Formula  Space group  System  Theory  Remark  E<sub>vac</sub> − E<sub>F</sub> [eV]
orthorhombic Cu<sub>2</sub>HgGeSe<sub>2</sub>Te<sub>2</sub>(110) surface  Fmm2  11.9 Å thick film  PBEsol  -  4.69
Ba3Pd4Zn4  I-43m  (100) surface, 7.9 Å film  PBEsol  -  3.79
Ag2Te3  Immm  (001) surface, 9.9 Å film  r2SCAN+SOC  doubtful  5.05
BaNiGe  -  (001) slab, ~8 Å thick, indexed on the ordered crystal's axes  r²SCAN  -  4.07
hexagonal Mg<sub>3</sub>Pd<sub>2</sub>Ag<sub>3</sub>(10-10) surface  P-62m  18.8 Å thick film  LDA  -  4.29
monoclinic CoCu<sub>2</sub>Al(010) surface  C2/m  6.7 Å thick film  HSE06  -  4.15
rhombohedral Au<sub>2</sub>In<sub>2</sub>SnBi(11-20) surface  R3m  4.6 Å thick film  PBEsol  -  4.21
Mn2CoZn  F-43m  (110) surface, 6.0 Å film  AM05  doubtful  4.37
trigonal ScHf<sub>2</sub>N<sub>3</sub>(10-10) surface  P-3m1  8.2 Å thick film  SOGGA  -  4.07
TiNbPdZn  P4mm  (110) surface, 4.0 Å film  HSE06  -  4.03
tetragonal Ru<sub>4</sub>NiAl<sub>5</sub>(110) surface  P4/mmm  8.4 Å thick film  HSE06  -  4.91
hexagonal CaPd<sub>2</sub>Sn(10-10) surface  P6<sub>3</sub>/mmc  3.9 Å thick film  PBEsol  -  3.42
NbAu  Cmme  (100) surface, 5.4 Å film  PBEsol  -  4.30
tetragonal SrScHfPt<sub>2</sub>(100) surface  I-4m2  9.1 Å thick film  r²SCAN  -  3.42
tetragonal FeNiCu<sub>2</sub>(110) surface  P4mm  5.3 Å thick film  PBEsol  -  4.77
rhombohedral Ir<sub>4</sub>Rh(10-11) surface  R-3m  9.3 Å thick film  vdW-DF-C09  -  4.98
CaPtSi  Pnma  (010) surface, 8.7 Å film  r2SCAN-L  -  3.38
Ti2Pt2In  -  (100) film, about 7 Å thick (on the ordered crystal's own axes), with Cu for the outermost Pt  PBEsol  -  4.13
tetragonal TiMo<sub>8</sub>(100) surface  I4/mmm  9.4 Å thick film  r²SCAN  -  4.11
Cr3N2  R-3c  (0001) surface, 4.7 Å film  r²SCAN  -  5.56
tetragonal MgSc<sub>2</sub>Zn(110) surface  P4/mmm  9.4 Å thick film  r²SCAN  -  3.71
TiPtAu  I4mm  (110) surface, 11.8 Å film  PBEsol  -  4.85
Ca5Zn4Ga  P4/mmm  (101) surface, 10.6 Å film  vdW-DF  -  2.17
cubic ZrAu<sub>2</sub>Al(110) surface  Fm-3m  4.6 Å thick film  optPBE-vdW  -  4.48